First-principles data

With GGA-PBE, we obtain for SiO2 in Cc (+2% [010] uniaxial strain) a maximum first-shell O–neighbour separation r_max of 1.627 Å and a ⟨ε⊥⟩ of 0.020 %.
Calculations on CsCl-type LiAu in Pm-3m ([001]–[110] shear strain: +1.5%) with AM05 yield a density of states within about 0.2 eV of the Fermi energy of 0.249 states/eV per atom, a ΔE vs. the undeformed cell of 0.558 meV atom⁻¹ and a τ of 0.772 GPa.
Calculations on GeSi5C6 in Cm (in the PbSi5C6 lattice) with GLLB-SC yield a directional harmonic mean hole mass ⟨1/mh*⟩⁻¹ of 0.462 m_0.
With GGA-PBEsol, we obtain for Ga3AlO6 in Cm (-1% [001] uniaxial strain) a unit-cell edge length a of 12.21 Å, a unit-cell parameter b of 3.006 Å, a c of 5.717 Å, a density ρ of 5.409 g/cm^3, a nearest-neighbor distance averaged over all atoms of 1.855 Å and a shortest Ga–neighbor distance in the first coordination shell of 1.828 Å.